Calculated properties

When titanium mononitride (TiN) is calculated with DFT (r2SCAN), the resistivity at 300 K of a square wire 8 nm wide in r2SCAN is 21.1 μΩ cm.

We ran DFT (r2SCAN) on Ru$_{2}$Si$_{2}$Y [I4/mmm] and found that its resistivity at 300 K of a square wire 8 nm wide in r2SCAN is 21.9 μΩ cm.

We ran DFT (r2SCAN) on CaGa$_{2}$ [Imma] and found that its resistivity at 300 K of a square wire 8 nm wide in r2SCAN is 41.9 μΩ cm.

When Al$_{5}$NiZr [P4/mmm] is calculated with DFT (r2SCAN), the resistivity at 300 K of a square wire 8 nm wide in r2SCAN is 28.9 μΩ cm.

We ran DFT (r2SCAN) on IrLu$_{2}$Ni [Fm-3m] and found that its resistivity at 300 K of a square wire 8 nm wide in r2SCAN is 13.5 μΩ cm.

We ran DFT (r2SCAN) on Rb2Cd2SnSb [P4mm] and found that its resistivity at 300 K of a square wire 8 nm wide in r2SCAN is 33.9 μΩ cm.

When Ni5Be4Si3 [R-3m] is calculated with DFT (r2SCAN), the resistivity at 300 K of a square wire 8 nm wide in r2SCAN is 17.5 μΩ cm.

When LiHfRh2 [Fm-3m] is calculated with DFT (r2SCAN), the resistivity at 300 K of a square wire 8 nm wide in r2SCAN is 14.5 μΩ cm.

We ran DFT (r2SCAN) on CuPd$_{2}$Zn [Fm-3m] and found that its resistivity at 300 K of a square wire 8 nm wide in r2SCAN is 32.2 μΩ cm.

We ran DFT (r2SCAN) on Ti2AlN [P63/mmc] and found that its resistivity at 300 K of a square wire 8 nm wide in r2SCAN is 29.3 μΩ cm.

We ran DFT (r2SCAN) on LaSi$_{2}$Zn$_{2}$ [I4/mmm] and found that its resistivity at 300 K of a square wire 8 nm wide in r2SCAN is 20.0 μΩ cm.

We ran DFT (r2SCAN) on La3P2I [Immm] and found that its resistivity at 300 K of a square wire 8 nm wide in r2SCAN is 38.2 μΩ cm.

When IrMg$_{2}$Si [P6$_{3}$/mmc] is calculated with DFT (r2SCAN), the resistivity at 300 K of a square wire 8 nm wide in r2SCAN is 15.4 μΩ cm.

We ran DFT (r2SCAN) on BeSc$_{2}$Zn [Fm-3m] and found that its resistivity at 300 K of a square wire 8 nm wide in r2SCAN is 34.6 μΩ cm.

We ran DFT (r2SCAN) on BaP$_{2}$Rh$_{2}$ [I4/mmm] and found that its resistivity at 300 K of a square wire 8 nm wide in r2SCAN is 42.6 μΩ cm.

We ran DFT (r2SCAN) on Be$_{2}$Cu$_{3}$Pd [P4/mmm] and found that its resistivity at 300 K of a square wire 8 nm wide in r2SCAN is 15.4 μΩ cm.

We ran DFT (r2SCAN) on LaIr2 [Fd-3m] and found that its resistivity at 300 K of a square wire 8 nm wide in r2SCAN is 99.0 μΩ cm.

We ran DFT (r2SCAN) on CuLi$_{2}$Sn [F-43m] and found that its resistivity at 300 K of a square wire 8 nm wide in r2SCAN is 19.5 μΩ cm.

When B$_{2}$C$_{2}$InTi$_{4}$ [R3m] is calculated with DFT (r2SCAN), the resistivity at 300 K of a square wire 8 nm wide in r2SCAN is 24.7 μΩ cm.

When lanthanum disilicide (LaSi$_{2}$) [P6/mmm] is calculated with DFT (r2SCAN), the resistivity at 300 K of a square wire 8 nm wide in r2SCAN is 33.0 μΩ cm.

When holmium diboride (HoB$_{2}$) [P6/mmm] is calculated with DFT (r2SCAN), the resistivity at 300 K of a square wire 8 nm wide in r2SCAN is 26.5 μΩ cm.

When C15 Al$_{2}$Sc is calculated with DFT (r2SCAN), the resistivity at 300 K of a square wire 8 nm wide in r2SCAN is 32.1 μΩ cm.

We ran DFT (r2SCAN) on H$_{3}$Li$_{2}$Pt$_{2}$ [Pmmm] and found that its resistivity at 300 K of a square wire 8 nm wide in r2SCAN is 5.7 μΩ cm.

We ran DFT (r2SCAN) on CaMgSi$_{2}$Zn$_{2}$ [P-6m2] and found that its resistivity at 300 K of a square wire 8 nm wide in r2SCAN is 53.6 μΩ cm.